Simulation summary

SiO2(101) (α-cristobalite, 4.9 single silanols/nm²), band of the symmetric C-H stretch of CH3 bonded to N (4 modes per cell) at the reacting site before the step O-Hf(C5H5)(NMe2)2* → O-HfH(C5H5)(NMe2)* + MeN=CH2 (earlier: HfCp(NMe2)3 binds at O-H and loses NMe2 as HNMe2), simulation cell of 1.6 nm² / r2SCAN+rVV10 (remark: such values missed their lab check in r2SCAN+rVV10) / lower end of the band's harmonic frequency range: 2946 cm-1 / harmonic wave number of the uppermost mode in the band: 2952 cm-1
otherwise H-covered Si(001)-2×1, band of the antisymmetric deformation of SiH3 bonded to Si (4 modes per cell) at the reacting site after the step Si2H6(g) → SiH3* + SiH3* (at the two atoms of one dimer (bare Si and bare Si)), 2.4 nm² cell / r2SCAN+rVV10 (remark: the product may have lower forms) / lower end of the band's harmonic frequency range: 933 cm-1 / harmonic wave number of the uppermost mode in the band: 939 cm-1